L12 PtAu$_{3}$ by SevenNet-l3i5 (machine-learned potential) -> bulk modulus 171 GPa
Sr$_{3}$CaHg$_{2}$Sn$_{2}$ [P$\bar{4}$m2, no. 115] by BLYP -> bulk modulus 32 GPa
CuAg3I4 [P-43m] by GGA-PBE -> bulk modulus 28 GPa
Ti$_{3}$Co$_{3}$SiGe$_{2}$ [P$\bar{6}$, no. 174] by PET-OMat-S (machine-learned potential) -> bulk modulus 168 GPa
MgCdGa4O8 [F-43m] by GGA-PBEsol -> bulk modulus 174 GPa
ScAl$_{2}$GaO$_{6}$ [R3, no. 146] by SevenNet-0 (machine-learned potential) -> bulk modulus 205 GPa
PdPt$_{7}$Ge$_{4}$Si$_{4}$ [Cm, no. 8] by MACE-MPA-0 (machine-learned potential) -> bulk modulus 163 GPa
Al$_{2}$In$_{4}$N$_{3}$P$_{3}$ [Cm, no. 8] by PET-OMat-S (machine-learned potential) -> bulk modulus 85 GPa
Cd2STe [P3m1] by Stillinger-Weber (force field) -> bulk modulus 49 GPa
In$_{2}$B$_{2}$AsP$_{3}$ [Pm, no. 6] by MACE-MPA-0+D3(BJ) (machine-learned potential) -> bulk modulus 77 GPa
Ti$_{6}$CN$_{5}$ [C2/m, no. 12] by GFN1-xTB (tight binding) -> bulk modulus 242 GPa
In$_{3}$AlGa$_{2}$Zn$_{3}$O$_{12}$ [Cm, no. 8] by MACE-MPA-0 (machine-learned potential) -> bulk modulus 153 GPa